Computed values

w-aluminum nitride, Be substituting for Al complexed with Mg substituting for Al, charge 0, spin 1, about C1 symmetry, nucleus: Al with 4 N at 1.87 to 1.90 Å, 1.88 Å from the atom with the most spin / HSE (remark: the isotropic part lacks core polarization) / aluminum-27 A-tensor principal value closest to zero -12.9 MHz / intermediate-magnitude principal value of the ²⁷Al hyperfine tensor -14.4 MHz / ²⁷Al principal hyperfine constant A$_{ii}$ (largest in magnitude) -14.6 MHz
alpha-alumina (R-3c), Ca substituting for Al complexed with Ga substituting for Al, charge 0, spin 1/2, about C1 symmetry, nucleus: Al with 6 O at 1.81 to 2.03 Å, 2.0 Å from the atom with the most spin / HSE (remark: the isotropic part lacks core polarization) / aluminum-27 A-tensor principal value closest to zero -13.4 MHz / intermediate-magnitude principal value of the ²⁷Al hyperfine tensor -14.4 MHz / ²⁷Al principal hyperfine constant A$_{ii}$ (largest in magnitude) -15.6 MHz